Computed values

r2SCAN predicts that the point defect Sn(Bi) in BiInNi2O6 (R3) (site fraction 1/4) has a density of states within about 0.4 eV of the Fermi energy of 0.270 states/eV per atom, a spin polarisation in the vicinity of the Fermi level of 54.90 %, a total spin moment m_s of the cell of 9.009 μB and a largest atomic spin magnetic moment of 1.382 μB.